formula  symmetry  method  result
RbGeF3  P21/m  r2SCAN  ρ_calc 3.61 g/cc; energy relative to competing phases 67 meV atom⁻¹; cohesive energy 4.09 eV atom⁻¹
GaAsP2O8  P1  the Bethe-Salpeter equation (on r2SCAN's bands)  BSE binding energy of the lowest singlet exciton 1.309 eV; splitting between the lowest singlet and the lowest bright exciton 0.000 meV; energy spacing from the lowest singlet exciton (S_1) to the first nondark one 0.000 meV; total oscillator strength of the first bright excitonic transition 0.22 per nm³; lowest bright exciton oscillator strength for optimally polarised light 0.7 per nm³; singlet–triplet energy gap ΔE_ST 1166.2 meV
CaGeP2S6  Pc  r2SCAN  ρ_calc 2.72 g/cc; energy relative to competing phases 30 meV atom⁻¹; cohesive energy 3.80 eV atom⁻¹
CrVO4-type AlPO4  -  the Bethe-Salpeter equation (on r2SCAN's bands)  BSE binding energy of the lowest singlet exciton 0.693 eV; splitting between the lowest singlet and the lowest bright exciton 0.000 meV; total oscillator strength of the first bright excitonic transition 0.23 per nm³; lowest bright exciton oscillator strength for optimally polarised light 0.7 per nm³; singlet–triplet energy gap ΔE_ST 146.8 meV
AlAuGeSe4  I-4  HSE06  calculated minimum direct energy gap 1.86 eV
PdRhTh4  I422  r2SCAN  formation energy per atom -0.55 eV atom⁻¹
LaBiMgO3(TeO3)  R3  r2SCAN  ρ_calc 6.36 g/cc; cohesive energy 4.84 eV atom⁻¹
SnIF  Pnma  r2SCAN+rVV10  atomic volume 27.7 Å³ per atom